Simulation summary

We ran r2SCAN meta-GGA on an In atom (neighbours O at 2.03, 2.09, 2.09 and 2.24 Å; nearest metal In at 3.15 Å; 2.23 Å from the defect) at an O vacancy (charge +1; the missing O was bonded to 3 In and 1 Zn; nearest metals In at 2.2 Å, In at 2.2 Å, Zn at 2.7 Å, In at 2.8 Å and Zn at 3.7 Å) in a-InGaZnO (In:Ga:Zn = 10:1:1) (remark: not checked against measurements; a learned potential made the glass; this method's Ga and In couplings were 30 to 70% too small in two measured radicals; the isotropic part lacks core polarization; this form is never the stable one in HSE06) and found that its Fermi contact term for ¹¹⁵In is 267 MHz, its ¹¹⁵In hyperfine interaction along the principal axis of weakest coupling is 248 MHz, its ¹¹⁵In HFCC (intermediate-magnitude principal component) is 249 MHz and its principal hyperfine parameter A_ii of ¹¹⁵In (largest in magnitude) is 305 MHz.

When As on C's site next to a vacancy of C in C [Fd-3m] (charge +1, spin 1, about D3d symmetry) is calculated with DD-PBE0 on HSE06 geometries, the net spin magnetization summed over all As sites is -0.01 electrons and the net spin magnetization summed over all C sites is 2.01 electrons.

When the reaction GaF2(OH)(g) + e⁻ → GaF2(g) + OH⁺(g) + 2e⁻ is calculated with B2GP-PLYP-D3(BJ)//ωB97X-D3(BJ) (remark: not checked against measurements), the 0 K thermochemical limit for the reaction is 17.18 eV.

When gaseous MnCp2 is calculated with PW6B95-D3(BJ)//ωB97X-D3(BJ) (remark: a ground state's spin is unsure), the energy of the doublet relative to the sextet is 16.5 kJ/mol.

When an O atom (bonded to 2 In and 1 Ga at 1.84 to 2.11 Å) in amorphous InGaZnO4 (cooled at 3 K/ps) (defect-free, quenched sample 3) is calculated with LAK on r²SCAN geometries (remark: such values missed their lab check; a learned potential made the glass), the C_Q(¹⁷O) is 5.55 MHz.

We ran scalar-relativistic MP2 on a neutral Si atom interacting with a neutral Cr atom in vacuum (lowest state found, impact parameter b = 0, vs. E_cm) (remark: not checked against measurements; less sure, as one determinant describes the pair poorly) and found that its closest-approach distance at 300 eV is 0.674 Å.

We ran r²SCAN ΔSCF on HSE06 geometries on an As atom (bonded to 1 H at 1.51 Å, 1 Al at 2.44 Å, 1 Ga at 2.53 Å and 1 In at 2.65 Å; bonded to the added H; 1.4 Å into the In0.5Ga0.5As from the interface) at a regular As-As bond with added H (charge +1; 1.4 Å into the In0.5Ga0.5As from the interface) in a stack of As-terminated In0.5Ga0.5As(001) capped with Al2O3 (remark: atoms' shifts narrowly missed their lab check; one small model of the interface; the alloy is an ordered stand-in) and found that its shift in the arsenic 3d core-electron binding energy from its mean inside the pristine In0.5Ga0.5As is 0.59 eV.

When interstitial H near the interface of amorphous HfO2 on amorphous InGaZn4O7 (6.4 Å into the amorphous InGaZn4O7 from interface 2, bonded to 1 O at charge +1, bonded to 1 Ga at charge -1) is calculated with HSE06 hybrid DFT (remark: one site in one model; a metastable level; the glass itself may hold the carrier; this method missed its lab check), the thermodynamic charge-state transition energy (0/-1) measured from the valence band top of amorphous InGaZn4O7 is 1.62 eV, the E_C − E_t (0/-1, a-InGaZn4O7) is 0.85 eV, the thermodynamic charge-state transition energy (0/-1) measured from the valence band top of amorphous HfO2 is 1.66 eV and the E_C − E_t (0/-1, a-HfO2) is 3.90 eV.

When Sn adatom on a free-standing 1T-SnS2 monolayer containing a single top-layer S vacancy is calculated with rev-vdW-DF2 on r²SCAN+rVV10 geometries (remark: not checked against measurements), the energy barrier for penetration through the sheet from above, measured from the landing site is 2.34 eV and the E_a for penetration of the sheet from below, from the landing site is 2.40 eV.

We ran LDA on r²SCAN geometries on the APB on (110) in InAs [#216] (translated parallel to the fault from the ideal position, 10×10²⁰ valence-band holes per cm³) (remark: not checked against measurements) and found that its fault energy per unit area is 294 mJ/m².

When germanium-site phosphorus adjacent to a silicon vacancy in zinc-blende Si0.5Ge0.5 (alloy with ordered site occupancies, energetically preferred defect structure taken separately for each charge) is calculated with HSE06 hybrid DFT (remark: not checked against measurements), the formation energy change ΔE_form at the VBM for defect charge +1 and a -1.5% hydrostatic change in cell volume is -124 meV, the formation energy change ΔE_form at the VBM for defect charge +1 and a +1.5% hydrostatic change in cell volume is 97 meV and the change in defect formation energy at +1% strain under uniaxial stress along [110] for charge state +1, most favorable orientation, Fermi level at the VBM is 13 meV.

We ran HSE06 hybrid DFT on Mg on Si's site next to a vacancy of N in β-Si3N4 [P63/m] (in its lowest form at each charge) (remark: not checked against measurements) and found that its lowest of the three principal elastic dipole components, charge -1, Fermi level pinned to the VBM (positive = lattice dilation) is -2.0 eV, its median eigenvalue of P_ij for q = -1 and E_F = E_v (positive = lattice expansion) is 6.5 eV and its highest elastic dipole principal value for the defect with charge -1, Fermi level at the top of the valence band (expansion positive) is 11.4 eV.

When β-WB [Cmcm] is calculated with HSE06 hybrid DFT (remark: not checked against measurements), the ballistic conductance per unit area across the (001) plane is 1.23 ×10¹⁵ S/m², the ballistic conductance per unit area across the (100) plane is 0.879 ×10¹⁵ S/m², the ballistic conductance per unit area across the (010) plane is 0.946 ×10¹⁵ S/m², the ballistic conductance per unit area across the (110) plane is 0.900 ×10¹⁵ S/m², the ballistic conductance per unit area across the (101) plane is 1.03 ×10¹⁵ S/m² and the ballistic conductance per unit area across the (011) plane is 1.19 ×10¹⁵ S/m².

We ran RPBE on r²SCAN+rVV10 geometries on single Cr atom on suspended pristine single-layer h-BN, 4% biaxial tension applied (remark: the same calculation in r2SCAN+rVV10 missed its lab check) and found that its binding strength at the deepest site, measured from the isolated atom (positive if bound) is -0.10 eV and its saddle-point energy for permeation relative to the free atom is 4.87 eV.

When the gas-phase reaction SnMe4 + H2O → SnMe3(OH) + CH4 is calculated with transition-state theory on ωB97M(2)//PBE0-D3(BJ) (remark: not checked against measurements; the barrier from the reactants' complex may be much higher), the log10 of the pseudo-first-order rate coefficient (s⁻¹) at 200 °C under 100 Pa of the co-reactant is -12.9, the log10 of the pseudo-first-order rate coefficient (s⁻¹) at 300 °C under 100 Pa of the co-reactant is -10.0 and the log10 of the pseudo-first-order rate coefficient (s⁻¹) at 400 °C under 100 Pa of the co-reactant is -7.9.

We ran r²SCAN+rVV10 on a Hf atom (in C6H18HfN3; bonded to 3 N, and to 3 O of the surface) of the adsorbed product of the step O-H* + Hf(NMe2)4 → O-Hf(NMe2)3* + HNMe2 on hydroxylated m-HfO2(001) at a bridging OH coverage of 7.6 nm⁻² (0.95 nm⁻² coverage) (remark: the product may have lower forms) and found that its smallest bond length d(Hf–N) is 2.06 Å, its maximum bond distance r_max(Hf–N) is 2.18 Å, its d_min(Hf_ads–O_surf) is 2.16 Å, its longest Hf–O(surf) bond length is 2.22 Å and its perpendicular height above the outermost heavy atom of the adsorbate-free substrate is 1.2 Å.

When the reaction Al(C2H5)3* → Al(C2H5)2* + C2H5* on Al/Ni-terminated NiAl(110) precovered with 1.8 (Cp) per nm² (A = 1.64 nm²) is calculated with harmonic transition-state theory on r²SCAN+rVV10//rev-vdW-DF2 (remark: the same calculation in rev-vdW-DF2 missed its lab check on clean surfaces' barriers; only an estimate, as no saddle converged; may be too fast, as any rise to the separated fragments isn't counted), the log10 of the forward rate constant in s⁻¹ at 200 °C is 8.6, the log10 of the forward rate constant in s⁻¹ at 300 °C is 9.3, the log10 of the forward rate constant in s⁻¹ at 400 °C is 9.7 and the log10 of the unblocked reaction probability per gas-surface encounter at 300 °C (no blocking by the layer) is 0.0.

We ran r²SCAN+rVV10 on the band of the symmetric C-H stretch of CH3 bonded to Si (3 modes per cell) at the reacting site after the step O-H* + SiMe3(NMe2) → O-SiMe3* + HNMe2 on In2O3(111) (bixbyite, hydroxylated, 3.4 bridging OH/nm²) (simulation cell of 1.8 nm²) (remark: not checked against measurements; noisy force constants; the product may have lower forms) and found that its infrared intensity per cell for polarization perpendicular to the surface is 3.1 km/mol.

We ran PBE0-D3(BJ) on r²SCAN+rVV10 geometries on the reaction Si-N + CH3OH → Si-OCH3 + H-N of one molecule with one Si-N bond in hydrogenated amorphous silicon carbonitride (a-SiCN:H, 39 at.% H, Si36N22C28H54 cell) (at one Si–N bond (1.75 Å) chosen for its low-lying transition state, where the attacked Si has 1 H and 3 N neighbors and the leaving N has 3 Si, at 113° and 122° to the bond) (remark: the glass is a bond-switching model; the highest of 2 saddles) and found that its theoretical E_LUMO − E_HOMO at Γ for the TS cell is 5.55 eV.

When the reaction [C4H7O2]* + Ru(tmm)(CO)3 → [C4H7O2]Ru(tmm)(CO)2* + CO (Ru(tmm)(CO)3 = tricarbonyl(trimethylenemethane)ruthenium) at a full inhibitor layer of butanoic acid (bound by nPrCOOH + OH* → C4H7O2* + H2O; 0.7 per nm²) on methylated amorphous SiO2 (a model of SiOCH), with 2.8 Si-CH3 and 1.4 OH per nm² (1.45 nm² cell) is calculated with rev-vdW-DF2//r²SCAN+rVV10 (remark: not checked against measurements; one patch of a glass that a learned potential made; the slab may have a lower form), the adsorbed-product state energy with respect to the isolated reactants is 0.94 eV and the reaction energy from the separated reactants to the separated products is 1.11 eV.

We ran ωB97M-V/SMD//B3LYP-D4 on the aqueous hydrolysis of the Si-O bond of Si(NH2)(OH)2-OSiH3 (SiON cluster model) assisted by H3PO4 (3 additional explicit water molecules, 1 M etchant, associative mechanism) (remark: this method missed its lab check; probably overstates the barrier, as another protonated group would leave first) and found that its activation free energy at 25 °C (largest rise from the reactants or any earlier minimum, on or off the pathway) is 55.5 kJ mol⁻¹, its log10 of the pseudo-first-order Eyring rate constant per bond in s⁻¹ at 25 °C and 1 mol/L etchant is 3.1 and its Eyring log(k_2/M⁻¹ s⁻¹) per bond at 25 °C and infinite dilution is 5.9.

When the gas-phase dissociative ionization e⁻ + SbMe2 → SbMe⁺ + CH3 + 2 e⁻ is calculated with r²SCAN-D4//ωB97X-D3(BJ) (remark: not checked against measurements), the 0 K thermochemical limit for the reaction is 10.18 eV.

We ran PBEsol ΔSCF on r²SCAN geometries on an O atom (bonded to 1 Si at 1.63 Å and 2 Al at 1.78 to 2.00 Å; bonded to the added Si; 3.3 Å into the amorphous Al2O3 from the electrode's outer plane) at Si on Al's site (2.9 Å into the amorphous Al2O3 from the electrode's outer plane) in a stack of Mo(110)/amorphous Al2O3/Mo(110) with an excess of 6.2 O atoms nm⁻² (remark: atoms' shifts narrowly missed their lab check; one small model of the interface; the stack has a lower, rebuilt form; includes a wider rearrangement of the stack) and found that its O 1s binding energy shift with respect to the same atom without the defect is 1.82 eV, its initial-state component of the O 1s CLS vs. the same atom in the defect-free cell is 1.61 eV and its contribution of final-state screening to the oxygen 1s XPS shift compared with the same atom without the defect is 0.21 eV.

When the bond-breaking step SiH4* → SiH3* + hydrogen adatom on molybdenum (110) with a preadsorbed (CH3)3CN density of 1.7 nm⁻² (A = 1.75 nm²) is calculated with RPBE//rev-vdW-DF2 (remark: not checked against measurements; an adsorbed state may be short-lived; it may split as it lands), the reaction energy for separately adsorbed reactants and products is -0.37 eV.

When the gas-phase ion-pair formation e⁻ + SeMe(SiH3) → SeMe⁻ + SiH3⁺ + e⁻ is calculated with r²SCAN-D4//ωB97X-D3(BJ) (remark: not checked against measurements), the 0 K thermochemical limit for the reaction is 9.67 eV.

When La3Ge3Cl2 [C2/m] (r2SCAN structure, axes b < c < a) is calculated with LAK + Boltzmann transport with a constant mean free path (remark: the same calculation in r2SCAN missed its lab check; without dispersion, so weakly bound layers or chains may lie too far apart; the mean Hall coefficient's sign depends on the scattering that is assumed; so anisotropic that a polycrystal's value can lie far from the mean), the ordinary Hall coefficient R_0 in the weak-field limit at 295 K, averaged over directions (negative for electron-like carriers) is 6.49 ×10⁻¹⁰ m³/C.

When the gas-phase electron-impact dissociative ionization e + RhBr(CO)2 → Rh(CO)2⁺ + Br + 2e is calculated with PBE0-D3(BJ)//ωB97X-D3(BJ) (remark: not checked against measurements; a ground state's spin is unsure), the 0 K thermochemical limit for the reaction is 11.05 eV.

We ran r²SCAN-D4/SMD//B3LYP-D4 on peracetic acid oxidation of the Si-H bond of Si(OH)2F-H in water (3 more waters included explicitly, 1 mol dm⁻³ etchant, oxidation proceeds stepwise) (remark: this method missed its lab check) and found that its ΔG‡ at 25 °C (maximum rise in G from the reactants or any prior minimum) is 38.2 kJ mol⁻¹ and its log10 of the pseudo-first-order Eyring rate constant per bond in s⁻¹ at 25 °C and 1 mol/L etchant is 6.1.

We ran rev-vdW-DF2 on the band of the rock of CH3 bonded to Al and Si (mixed with the rock of CH3 bonded to Si; skeletal bend at Al bonded to four N; one mode per cell) at the reacting site after the step SiMe3(NMe2) → SiMe3* + NMe2* on bare AlN(10-10) (simulation cell of 0.9 nm²) (remark: the product may have lower forms) and found that its harm. freq. is 644 cm^-1.

We ran rev-vdW-DF2//r²SCAN+rVV10 on the reaction O-H* + RuO4 → O-RuO3(OH)* on Cu2O(100) with bridging OH at an areal density of 5.6/nm², standing in for copper's native oxide (supercell area of 1.43 nm²) (remark: not checked against measurements) and found that its adsorbed-product state energy with respect to the isolated reactants is -1.17 eV.

When the reaction O-H* + HfCl4 → O-HfCl3* + HCl at a full inhibitor layer of trimethoxy(propyl)silane (bound by Si(nPr)(OMe)3 + H* → SiC5H13O2* + CH4O; 1.6 per nm²), less one molecule per cell, on amorphous Ta2O5 with 4.7 OH per nm² (1.27 nm² cell) is calculated with HSE06-D3(BJ)//r²SCAN+rVV10 (remark: not checked against measurements; one patch of a glass that a learned potential made; the slab has a lower form), the ΔE_TS (vs. separated reactants) is -1.26 eV, the barrier height measured from the adsorbed state is 0.68 eV, the E_TS(inhibited) − E_TS(uninhibited), each at its best site is 0.30 eV and the reaction energy from the separated reactants to the separated products is -1.69 eV.

We ran TASK on amorphous In-Zn oxide (In:Zn = 5:1) (remark: a learned potential made the glass; not checked against measurements) and found that its electron effective mass (mean) is 0.243 m_e.